Task: estimate the r²SCAN result for monoclinic SnGeSi2O8 [C2, No. 5] (-0.8% [100] uniaxial strain).
Answer: directional harmonic mean hole mass ⟨1/mh*⟩⁻¹ 3.410 mₑ

Task: estimate the GGA-PBEsol result for tetragonal Ga2S2Te [I4_1md, No. 109] ((001) in-plane biaxial strain of +2.4%) (remark: doubtful).
Answer: directional harmonic mean hole mass ⟨1/mh*⟩⁻¹ 1.929 mₑ

Q: What does rev-vdW-DF2 give for trigonal Mo4SSe7 [P3m1, No. 156] ((0001) in-plane biaxial strain of +2%)?
A: The directional harmonic mean hole mass ⟨1/mh*⟩⁻¹ is 0.986 mₑ, the strain energy is 10.25 meV per atom and the average in-plane stress (σxx + σyy)/2 (tensile > 0) is 4.091 GPa.

Q: What does GGA-PBEsol give for hexagonal NaSr2AsI2 [P-6m2, No. 187]?
A: The directional harmonic mean hole mass ⟨1/mh*⟩⁻¹ is 1.014 mₑ, the Hill shear modulus is 11.27 GPa, the polycrystalline Young's modulus (Hill) is 29.41 GPa, the elastic modulus C11 is 45.15 GPa and the elastic modulus C12 is 19.50 GPa.

Q: What does DFT-LDA give for hexagonal AuCNS [P6_3mc, No. 186]?
A: The directional harmonic mean hole mass ⟨1/mh*⟩⁻¹ is 0.549 mₑ.

Task: estimate the DFT-LDA result for trigonal CdZnS2 [P3m1, No. 156] ((0001) in-plane biaxial strain of +1%).
Answer: directional harmonic mean hole mass ⟨1/mh*⟩⁻¹ 0.348 mₑ

Task: estimate the GGA-PBEsol result for Ca3ZnF8 [Cmmm] (-3.6% biaxial strain in the (100) plane) (remark: doubtful).
Answer: directional harmonic mean hole mass ⟨1/mh*⟩⁻¹ 4.372 mₑ

Task: estimate the r²SCAN result for Mg5Zn2O7 [C2/m] (+4.5% uniaxial strain along [010]).
Answer: directional harmonic mean hole mass ⟨1/mh*⟩⁻¹ 2.124 mₑ, strain energy 11.33 meV per atom and uniaxial stress (+ tensile, − compressive) 7.969 GPa

Q: What does r²SCAN give for MgO (uniaxial ε_[111] = +3%, ε⊥ = 0)?
A: The directional harmonic mean hole mass ⟨1/mh*⟩⁻¹ is 0.887 mₑ.

Q: What does DFT-LDA give for tetragonal KHF2 [I4/mcm, No. 140] (+1.5% [100] uniaxial strain) (remark: doubtful)?
A: The directional harmonic mean hole mass ⟨1/mh*⟩⁻¹ is 4.538 mₑ.

Task: estimate the GGA-PBE result for trigonal ScIn2GaN4 [P3m1, No. 156].
Answer: directional harmonic mean hole mass ⟨1/mh*⟩⁻¹ 0.650 mₑ

Q: What does r²SCAN give for Cs3La3Si2Br4 [Cc]?
A: The directional harmonic mean hole mass ⟨1/mh*⟩⁻¹ is 1.812 mₑ.